Calculated properties

formula  case  method  remark  result
surface-hydroxylated anatase TiO2(001) (4.7 OH_t/nm²)  C atom (bonded to 3 H and C) of intact adsorbed EtCOOH, coverage 0.78 × 10¹⁴ cm⁻²  r2SCAN+rVV10  the real surface's full reconstruction is left out  r(C-H) 1.09 Å; length of the C–C bond 1.52 Å; vertical distance above the highest heavy atom of the adsorbate-free surface 1.8 Å
bare GaAs(110)  C atom (bonded to 3 H and Ga; C-Ga 1.96 Å) of intact adsorbed GaMe3, coverage 0.74 per nm²  r2SCAN+rVV10  at best metastable, as a reacted form is lower  r(C-H) 1.09 Å; vertical distance above the highest heavy atom of the adsorbate-free surface 3.5 Å
bare monoclinic HfO2(-111)  C atom (in CH3Cl2Si; bonded to 3 H and Si) of reacted SiMeCl3 (split into CH3Cl2Si (on Hf and O) and Cl (on Hf)), coverage 0.76 per nm²  r2SCAN+rVV10  other products may be lower  r(C-H) 1.09 Å; r(C-Si) 1.83 Å; vertical distance above the highest heavy atom of the adsorbate-free surface 3.0 Å
beta-Si3N4 (0001) (clean surface)  C atom (bonded to 3 H and C; one of 9 alike) of intact adsorbed Ta(NtBu)(NEt2)3, coverage 0.67 × 10¹⁴ cm⁻²  r2SCAN+rVV10  the surface is metastable, as it has a lower form  r(C-H) 1.09 Å; length of the C–C bond 1.51 Å; vertical distance above the highest heavy atom of the adsorbate-free surface 2.8 Å
W(110) (clean surface)  C atom (bonded to H and 2 C, and to W of the surface; C-C 1.49 to 1.50 Å, C-surface W 2.36 Å) of intact adsorbed RuCp2, coverage 0.88 × 10¹⁴ cm⁻²  r2SCAN+rVV10  partly dissociated, with a bond stretched by over 18%  r(C-H) 1.09 Å; vertical distance above the highest heavy atom of the adsorbate-free surface 2.0 Å
bare Mo(110)  C atom (in C10H9Ni; bonded to H and 2 C, and to 3 Mo of the surface) of reacted NiCp2 (split into C10H9Ni (on Mo) and H (on Mo)), coverage 0.89 per nm²  r2SCAN+rVV10  other products may be lower  r(C-H) 1.12 Å; shortest C–C bond length 1.46 Å; d_max(C–C) 1.51 Å; smallest r(C–Mo) to a substrate atom 2.38 Å; C-Mo bond length to surface (max) 2.59 Å; vertical distance above the highest heavy atom of the adsorbate-free surface 1.8 Å
Ta(110) (clean surface)  C atom (in CH3In; bonded to 3 H and In) of reacted InMe3 (split into CH3In (on Ta) and 2 × CH3 (on Ta)), coverage 0.81 × 10¹⁴ cm⁻²  r2SCAN+rVV10  other products may be lower  r(C-H) 1.09 Å; r(C-In) 2.15 Å; vertical distance above the highest heavy atom of the adsorbate-free surface 4.5 Å
hydroxyl-covered β-Ga2O3(010) slab with 5.8 terminal and 5.8 bridging OH per nm² of surface  C atom (in C2H6GaO3; bonded to 3 H and Ga) of the adsorbed product of the step O-GaMe2* + O3 → O-GaMe(OOOMe)* (earlier: GaMe3 binds at O-H and loses Me as CH4), coverage 0.73 × 10¹⁴ cm⁻²  r2SCAN+rVV10  the product may have lower forms  r(C-H) 1.09 Å; r(C-Ga) 1.94 Å; vertical distance above the highest heavy atom of the adsorbate-free surface 1.6 Å